According to r2SCAN, Ag located at the coincidence interface formed by Ru(0001) and the Al-terminated α-Al<sub>2</sub>O<sub>3</sub>(0001) surface (optimal segregation site, A = 0.76 nm² per solute, coincidence lattice of 3:1 surface meshes, azimuthal rotation 30°, Al<sub>2</sub>O<sub>3</sub> strained by -1.6% and -1.6%) (remark: an idealized interface, with no sites tried inside the Al2O3) has a shortest Ag-O distance from the solute of 2.40 Å, a shortest Ag-Al distance from the solute of 2.51 Å, a shortest Ag-Ru distance from the solute of 2.68 Å, a Hirshfeld magnetic moment of the Ag solute of 0.00 μB and a Voronoi volume of the Ag solute of 14.3 Å³.